Calculated properties

When the reaction Rh(hfac)(CO)2* + O* → Rh(CF3C(O)CC(CF3)O)(CO)2* + OH* on Rh(211) (hfac: hexafluoroacetylacetonate) is calculated with rev-vdW-DF2, the d(C–H) at the transition state for the bond being cleaved is 1.52 Å, the transition-state H–O distance for the bond being formed is 1.12 Å, the modulus of the imaginary harmonic frequency of the transition structure on a rigid slab is 890 cm^-1, the net atomic Bader charges summed over the adsorbate in the transition state is -1.71 e and the ZPE correction to the forward barrier is -0.15 eV.
We ran rev-vdW-DF2 on the dissociation of adsorbed EtCp into cyclo[C(CHCH3)CHCHCHCH]* and H* on the Mo(110) surface and found that its d(C–H) at the transition state for the bond being cleaved is 1.47 Å, its modulus of the imaginary harmonic frequency of the transition structure on a rigid slab is 812 cm^-1, its net atomic Bader charges summed over the adsorbate in the transition state is -1.06 e and its ZPE correction to the forward barrier is -0.15 eV.